Calculated properties

Within r2SCAN + T-matrix and Boltzmann transport, the point defect Nb_Ga in wurtzite GaN (space group P63mc) (net charge +1, 1 unpaired e⁻, 1E20 defects/cc, temperature 300 K, relaxation-time approx., free-carrier scattering omitted) (remark: this method missed its lab check on dopants that give free carriers; the defect's scattering is probably a little low; leaves out scattering by the defect's spin or reorientation) is found to have a frequency below which phonons contribute 50% of κL of 3.9 THz and a phonon MFP Λ at κ_cum/κL = 50% of 180 nm.
Within transition-state theory on HSE06-D3(BJ)//r2SCAN+rVV10 with a CCSD(T) cluster correction, the etch step (*N)2Si(OH)2 + H2O(g) → (*N)Si(OH)3 + *NH (H2O breaking the Si-N back bond; once the site has reacted with 1 H2O; the site also has a dative bond to *NH2) on (0001)-oriented β-Si3N4 covered by OH and NH species at respective areal densities of 6.0 and 6.0 per nm² (1.50 nm² surface cell) (remark: r2SCAN+rVV10 missed its lab check on barriers; a higher saddle may lie on the way; includes the relief of any strain from the step before; the surface is metastable, as it has a lower form) is found to have a log10 of the elementary-step rate per free surface site in s⁻¹ from the gas at p = 1 Torr and T = 25 °C of -9.9, a log10 of the elementary-step rate per free surface site in s⁻¹ from the gas at p = 1 Torr and T = 250 °C of -4.9, a log10 of the elementary-step rate per free surface site in s⁻¹ from the gas at p = 1 Torr and T = 600 °C of -2.2, a log₁₀ of the surface reaction rate constant k (s⁻¹) from the adsorbed state at 25 °C of -9.5, a log₁₀ of the surface reaction rate constant k (s⁻¹) from the adsorbed state at 250 °C of -0.1 and a log₁₀ of the surface reaction rate constant k (s⁻¹) from the adsorbed state at 600 °C of 4.9.